Task: estimate the HSE06 on r²SCAN geometries result for an In atom (neighbours O at 2.06, 2.07, 2.17 and 2.21 Å; nearest metal In at 2.93 Å; 1.86 Å from the defect) with the most spin in its sphere at an O vacancy (charge +1; the missing O was bonded to 2 In and 1 Zn; nearest metals In at 1.9 Å, In at 1.9 Å, Zn at 2.9 Å, Zn at 3.4 Å and Ga at 3.6 Å) in a-InGaZnO4 (remark: not checked against measurements; a learned potential made the glass; this method's Ga and In couplings were 30 to 70% too small in two measured radicals; the isotropic part lacks core polarization; this form is never the stable one in HSE06).
Answer: isotropic ¹¹⁵In hyperfine coupling 2381 MHz, principal ¹¹⁵In hyperfine value (smallest in size) 2289 MHz, principal ¹¹⁵In hyperfine value (middle in size) 2293 MHz and principal ¹¹⁵In hyperfine value (largest in size) 2563 MHz